Computed values

BaCeAuSe2S (Cmcm) by r2SCAN+rVV10 -> occupied Au 5d band centre relative to the VBM -4.58 eV, Se 4p orbital occupancy per atom 4.9, occupied Se 4p band centre relative to the VBM -3.03 eV, S 3p orbital occupancy per atom 4.8, occupied S 3p band centre relative to the VBM -3.89 eV
Al3Ga4CuLa2 (P-4m2) by r²SCAN -> nearest-neighbour Ga–Al distance 2.51 Å, nearest-neighbour Cu–Ga distance 2.56 Å, nearest-neighbour La–Al distance 3.31 Å